With r2SCAN meta-GGA, we obtain for a Ga atom (neighbours O at 1.88, 1.90, 1.95 and 2.18 Å; H at 1.68 Å; nearest metal In at 3.14 Å; 1.68 Å from the defect) at interstitial H (charge -1; as H on metal; nearest metals Ga at 1.7 Å, In at 1.9 Å, Ga at 3.0 Å, In at 3.2 Å and In at 3.4 Å) in amorphous In-Ga-O with In:Ga = 2:1 (remark: such values missed their lab check; a learned potential made the glass; the structure isn't a minimum in HSE06; usually not the lowest form at this charge) a quadrupole interaction constant C_Q of the ⁷¹Ga nucleus of 27.3 MHz and an electric-field-gradient (EFG) asymmetry η of 0.81.
Calculations on a Ga atom (bonded to 5 O; 2.49 Å from the defect) at interstitial H (charge -1; as H on metal; nearest metals Ga at 1.5 Å, Zn at 2.4 Å, Ga at 2.5 Å, Ga at 2.9 Å and Ga at 3.3 Å) in amorphous Ga-Zn oxide (Ga:Zn = 2:1) with r2SCAN meta-GGA (remark: such values missed their lab check; a learned potential made the glass; usually not the lowest form at this charge) yield a quadrupole interaction constant C_Q of the ⁷¹Ga nucleus of 21.7 MHz and an electric-field-gradient (EFG) asymmetry η of 0.66.
Calculations on a Ga atom (bonded to 4 O; 3.79 Å from the defect) at interstitial H (charge -1; as H on metal; nearest metals Ga at 1.5 Å, Ga at 2.4 Å, Ga at 2.6 Å, Ga at 3.0 Å and Ga at 3.1 Å) in amorphous Ga-Zn oxide (Ga:Zn = 5:1) with HSE06 on r2SCAN geometries (remark: such values missed their lab check; a learned potential made the glass; usually not the lowest form at this charge) yield a quadrupole interaction constant C_Q of the ⁷¹Ga nucleus of 26.7 MHz.
With HSE06 on r2SCAN geometries, we obtain for a Ga atom (bonded to 4 O; to 5 O without the defect; 2.24 Å from the defect) at an O vacancy (charge +2; the missing O was bonded to 3 Ga; nearest metals Ga at 2.0 Å, Ga at 2.2 Å, Ga at 2.6 Å, Ga at 3.1 Å and Ga at 3.4 Å) in amorphous Ga2O3 (remark: such values missed their lab check; a learned potential made the glass) a quadrupole interaction constant C_Q of the ⁷¹Ga nucleus of 14.9 MHz.
Calculations on a Ga atom (bonded to 6 O; to 5 O without the defect; 2.62 Å from the defect) at interstitial H (charge +1; as a hydroxyl; nearest metals Ga at 2.3 Å, Ga at 2.5 Å, Ga at 2.6 Å, Ga at 3.0 Å and Ga at 3.2 Å) in amorphous In-Ga-O with In:Ga = 1:5 with LAK on r2SCAN geometries (remark: such values missed their lab check; a learned potential made the glass) yield a quadrupole interaction constant C_Q of the ⁷¹Ga nucleus of 15.3 MHz.
With HSE06 on r2SCAN geometries, we obtain for a Ga atom (bonded to 4 O; 2.84 Å from the defect) at interstitial H (charge -1; as H on metal; nearest metals Zn at 1.6 Å, Zn at 1.8 Å, Ga at 2.8 Å, Zn at 2.9 Å and Zn at 2.9 Å) in amorphous Ga-Zn-O with Ga:Zn = 1:1 (remark: such values missed their lab check; a learned potential made the glass; usually not the lowest form at this charge) a quadrupole interaction constant C_Q of the ⁷¹Ga nucleus of 18.7 MHz.
Calculations on a Ga atom (bonded to 4 O; 3.42 Å from the defect) at an O vacancy holding two H (charge +2; as one H on metal and a hydroxyl; the missing O was bonded to 2 In and 2 Ga; nearest metals Ga at 1.8 Å, In at 2.4 Å, Ga at 2.4 Å, In at 2.4 Å and Ga at 3.4 Å) in amorphous In-Ga-O with In:Ga = 3:1 with LAK on r2SCAN geometries (remark: such values missed their lab check; a learned potential made the glass) yield a quadrupole interaction constant C_Q of the ⁷¹Ga nucleus of -10.2 MHz.
Calculations on a Ga atom (bonded to 5 O; 3.29 Å from the defect) at an O vacancy with one H 2.1 Å away (charge -1; as H on metal; the missing O was bonded to 1 Ga and 2 Zn; the metals nearest to the vacant site are Zn at 1.4 Å, Ga at 1.6 Å, Zn at 2.8 Å, Zn at 3.4 Å and Zn at 3.6 Å) in amorphous InGaZnO<sub>4</sub> with LAK on r2SCAN geometries (remark: such values missed their lab check; a learned potential made the glass; metals trap two of the electrons, and in HSE06 such forms are almost never as stable as charge +1) yield a quadrupole interaction constant C_Q of the ⁷¹Ga nucleus of -16.7 MHz.
Calculations on a Ga atom (neighbours O at 1.81, 1.95 and 1.96 Å; H at 1.54 Å; nearest metal Ga at 3.11 Å; 1.54 Å from the defect) at an O vacancy holding one H (charge -1; as H on metal; the missing O was bonded to 3 Ga; nearest metals Ga at 1.9 Å, Ga at 2.2 Å, Ga at 2.5 Å, Ga at 2.5 Å and Ga at 2.9 Å) in amorphous In-Ga-O with In:Ga = 1:2 with HSE06 on r2SCAN geometries (remark: such values missed their lab check; a learned potential made the glass; metals trap two of the electrons, and in HSE06 such forms are almost never as stable as charge +1; includes a lasting rearrangement of the glass) yield a quadrupole interaction constant C_Q of the ⁷¹Ga nucleus of -40.1 MHz and an electric-field-gradient (EFG) asymmetry η of 0.40.
Calculations on a Ga atom (bonded to 5 O; 2.85 Å from the defect) at interstitial H (charge -1; as H on metal; nearest metals Ga at 1.6 Å, Zn at 1.8 Å, Ga at 2.8 Å, Ga at 2.9 Å and In at 3.1 Å) in amorphous In-Ga-Zn oxide (In:Ga:Zn = 1:4:1) with HSE06 on r2SCAN geometries (remark: such values missed their lab check; a learned potential made the glass; usually not the lowest form at this charge; includes a lasting rearrangement of the glass) yield a quadrupole interaction constant C_Q of the ⁷¹Ga nucleus of 25.0 MHz.
With r2SCAN meta-GGA, we obtain for a Ga atom (bonded to 4 O; to 5 O without the defect; 3.79 Å from the defect) at an O vacancy holding one H (charge -1; as H on metal; the missing O was bonded to 1 In, 1 Ga and 2 Zn; nearest metals Zn at 1.8 Å, Zn at 1.9 Å, Ga at 2.1 Å, In at 2.4 Å and In at 3.4 Å) in amorphous indium gallium zinc oxide with an atomic ratio of In:Ga:Zn = 2:3:1 (remark: such values missed their lab check; a learned potential made the glass; metals trap two of the electrons, and in HSE06 such forms are almost never as stable as charge +1) a quadrupole interaction constant C_Q of the ⁷¹Ga nucleus of -6.2 MHz and an electric-field-gradient (EFG) asymmetry η of 0.64.
With HSE06 on r2SCAN geometries, we obtain for a Ga atom (bonded to 4 O; 3.68 Å from the defect) at an O vacancy (charge 0; the missing O was bonded to 1 In, 1 Ga and 2 Zn; nearest metals In at 1.7 Å, Zn at 1.9 Å, Zn at 2.2 Å, Ga at 2.6 Å and In at 3.6 Å) in amorphous In-Ga-Zn oxide (In:Ga:Zn = 3:2:1) (remark: such values missed their lab check; a learned potential made the glass; includes a lasting rearrangement of the glass) a quadrupole interaction constant C_Q of the ⁷¹Ga nucleus of 5.4 MHz.
With HSE06 on r2SCAN geometries, we obtain for a Ga atom (bonded to 4 O; to 5 O without the defect; 2.37 Å from the defect) at an O vacancy holding two H (charge +2; as one H on metal and a hydroxyl; the missing O was bonded to 3 In and 1 Ga; nearest metals In at 2.0 Å, In at 2.2 Å, Ga at 2.4 Å, In at 2.8 Å and In at 3.8 Å) in amorphous In-Ga-O with In:Ga = 1:1 (remark: such values missed their lab check; a learned potential made the glass) a quadrupole interaction constant C_Q of the ⁷¹Ga nucleus of -32.4 MHz.
With HSE06 on r2SCAN geometries, we obtain for a Ga atom (bonded to 4 O at 1.79 to 1.99 Å) in amorphous Ga-Zn-O with Ga:Zn = 1:2 (defect-free, melt-quenched sample 6) (remark: such values missed their lab check; a learned potential made the glass) a quadrupole interaction constant C_Q of the ⁷¹Ga nucleus of 29.7 MHz.
With LAK on r2SCAN geometries, we obtain for a Ga atom (bonded to 4 O; 3.68 Å from the defect) at an O vacancy holding two H (charge +2; as one H on metal and a hydroxyl; the missing O was bonded to 2 In and 2 Zn; nearest metals In at 2.1 Å, In at 2.2 Å, Zn at 2.6 Å, Zn at 3.1 Å and Zn at 3.2 Å) in amorphous In-Ga-Zn oxide (In:Ga:Zn = 2:1:3) (remark: such values missed their lab check; a learned potential made the glass) a quadrupole interaction constant C_Q of the ⁷¹Ga nucleus of -9.3 MHz.